Computed values

r²SCAN gives ZrTiNb2Si8 (C222) a calculated band gap of 0.00 eV.
HSE predicts that Sc substituting for W in W2C (P-31m) (1 in 18) has a DOS within ~0.4 eV of E_F of 0.387 states/eV per atom.
DFT-LDA predicts that VSe2 (R3m) (remark: doubtful: it includes the strain energy of another functional's geometry) has a heat of formation of -0.71 eV/atom.
HSE predicts that the (1 0 0) Pu2Rh2In surface (P4/mbm) (11.1 Å thick layer) has a magnetization M of 2.10 μB/atom.